DFT results

MgTiTa (space group P4/nmm, No. 129) by PBEsol → electrical resistivity at 300 K 55 micro-ohm cm
LaRh2P2 (space group I4/mmm, No. 139) by PBEsol → electrical resistivity at 300 K 64 micro-ohm cm
Ti2GeSi (space group Amm2, No. 38) by PBEsol → electrical resistivity at 300 K 32 micro-ohm cm
Ta2W3CN4 (space group P3m1, No. 156) by r2SCAN → electrical resistivity at 300 K 57 micro-ohm cm
Zr2AuAg (space group Pmm2) by PBEsol → electrical resistivity at 300 K 37 micro-ohm cm
YNi4In (space group F-43m) by PBEsol → electrical resistivity at 300 K 27 micro-ohm cm
AgSb2 (space group P-3m1) by r2SCAN → electrical resistivity at 300 K 16 micro-ohm cm
NbRh2Cu (space group P4/mmm, No. 123), on the lattice of ZrRh2Cu by r2SCAN → electrical resistivity at 300 K 15 micro-ohm cm
CuAg3In2 (space group P2/m, No. 10) by PBEsol (remark: doubtful: it relaxed to a cell whose proportions differ from the given one's by over 8%) → electrical resistivity at 300 K 7 micro-ohm cm
bcc Ba, -3% biaxial strain in the (001) plane by r2SCAN → electrical resistivity at 300 K 26 micro-ohm cm; vs lab value: unstrained Ba (Im-3m): resistivity = 36 μΩ cm (293 K, electrical conductivity)
HfTiMoCu (space group F-43m, No. 216) by PBEsol → electrical resistivity at 300 K 19 micro-ohm cm
Ti2Ta4N3 (space group Cm, No. 8) by r2SCAN → electrical resistivity at 300 K 30 micro-ohm cm
BaLaPt4 (space group F-43m, No. 216), on the lattice of CaLaPt4 by r2SCAN → electrical resistivity at 300 K 34 micro-ohm cm
CaLaS2 (space group R-3m, No. 166), on the lattice of CaYS2 by PBEsol → electrical resistivity at 300 K 19 micro-ohm cm
Nb6TaAl (space group Cmmm, No. 65) by r2SCAN → electrical resistivity at 300 K 72 micro-ohm cm
WTi3Si4 (space group Pmm2, No. 25) by PBEsol → electrical resistivity at 300 K 22 micro-ohm cm
CuAu2In (space group P4/mmm, No. 123) by PBEsol → electrical resistivity at 300 K 10 micro-ohm cm
Rh3Sn (space group P6_3/mmc, No. 194) by PBEsol → electrical resistivity at 300 K 29 micro-ohm cm
NbMoAs2 (space group Imm2, No. 44) by PBEsol → electrical resistivity at 300 K 24 micro-ohm cm
CoNiGe2 (space group Pmc2_1, No. 26) by PBEsol → electrical resistivity at 300 K 50 micro-ohm cm
NiAu7 (space group Fm-3m, No. 225) by r2SCAN → electrical resistivity at 300 K 5 micro-ohm cm
Y2AgSi (space group Amm2, No. 38) by r2SCAN → electrical resistivity at 300 K 46 micro-ohm cm
Mg6AuZn (space group I4/mmm, No. 139) by r2SCAN → electrical resistivity at 300 K 7 micro-ohm cm
HfTa3Nb2C6 (space group P3m1) by PBEsol → electrical resistivity at 300 K 23 micro-ohm cm